Computed values

[r²SCAN] IrSrO4 [#15], (001) surface plane, 10.2 Å film: E_surf = 0.46 J/m^2
[GGA-PBEsol] PdMoTiHf [#99]: density of states N(E) averaged over approximately EF ± 0.4 eV = 0.704 states/eV per atom
[TM] AlWNb2C2 [#186]: density of states N(E) averaged over approximately EF ± 0.4 eV = 0.403 states/eV per atom
[HSE] AlGaAgNaO4 [#82] (remark: doubtful): hole effective mass mh* harmonically averaged over directions = 2.328 m₀
[BLYP] InPd9Nb2 [#123], Zn incorporated on the Pd sublattice (site 4 of 4), 1 in 18: density of states N(E) averaged over approximately EF ± 0.4 eV = 0.838 states/eV per atom
[N12] In2Al [Fddd], (010) surface, 9.7 Å film (remark: doubtful: it includes the strain energy of another functional's geometry): E_surf = 0.65 J/m^2
[r²SCAN] Fe4Ca4P4CN3 [#107]: volume per atom = 13.5 Å³/atom
[SevenNet-0 (machine-learned potential)] Nb2Ti2C3N [#166], (11-20) surface plane, 7.7 Å film: E_surf = 2.66 J/m^2